r2SCAN run on Bi2IrO5 (C2/c) finished: calculated electronic band gap = 0.2 eV
r2SCAN run on CaAl5P3 (Pm) finished: density = 2.49 g cm⁻³, energy relative to the most stable decomposition products = 166 meV/atom, crystal binding energy relative to isolated atoms = 3.86 eV/atom, total DOS at the Fermi energy = 0.15 per eV per atom